| Compound | Space group | System | Theory | Remark | Result |
|---|---|---|---|---|---|
| the gas-phase ion-pair formation e⁻ + SbMe2(NiPr2) → SbMe(NiPr2)⁺ + CH3⁻ + e⁻ | - | - | ωB97M-V//ωB97X-D3(BJ) | not checked against measurements | 0 K thermochemical limit for the reaction 8.62 eV |
| luzonite Ga₃AlAs₄ | P4̄3m, no. 215 | silicon on the gallium site, ordered alloy | r2SCAN with HSE06 band edges + a hydrogenic model with r2SCAN's band mass | this method missed its lab check | (+/0) CTL above the VBM 1.66 eV; (+/0) CTL below the CBM 0.01 eV |